DFT results

| compound | space group | system | method | mean distance to the closest neighbouring atom [Å] | geometric slab thickness excluding atomic radii [Å] | minimum nearest-neighbour distance [Å] |
|---|---|---|---|---|---|---|
| ZnInAlS4 | R3m | (11-20) surface, 9.9 Å film | DFT (PBE) | 2.347 | 8.194 | 2.215 |